Calculated properties

MgNi4Zn8 (I4/mmm) by r2SCAN meta-GGA => net moment 0.00 μB/atom
chalcopyrite-type NaPN2 by a thermal average over PBEsol's bands (fitted to HSE06's) => holes' conductivity mass on HSE06's bands 1.958 mₑ
LaTi4Se8 (C2) by r²SCAN, quasi-harmonic to first order => mean linear thermal expansion at 300 K by r2SCAN 8.5 10⁻⁶/K, mean linear thermal expansion from 300 to 1000 K by r2SCAN 8.8 10⁻⁶/K, mean Grüneisen parameter at 300 K by r2SCAN 0.731, thermal pressure coefficient at 300 K by r2SCAN 1.15 MPa/K
V3Sn (Cmcm) by r2SCAN meta-GGA => width of the hyperbolic range of photon energy 0.00 eV, chroma C* 3, lightness L* 78.1, redness a* 2, yellowness b* 2, least plasma energy over polarisations 2.46 eV